DFT results

* HCOOH* + Cl* -> HCOO* + HCl* on Cu (111): rev-vdW-DF2 r(O···H) of the scissile bond in the transition structure 3.13 angstrom, H-Cl bond length in the transition state (forming bond) 1.30 angstrom, TS imaginary mode frequency with a frozen slab (absolute value) 36 cm^-1, net charge on the adsorbate at the saddle point (Bader partitioning) -0.64 e, ZPE correction to the forward barrier -0.10 eV
* HfO2 [P21/c], baddeleyite structure, axes a < b < c, β = 100°, in tension along [100], other stresses relaxed: r2SCAN meta-GGA elastic modulus E in the small-strain limit 243 GPa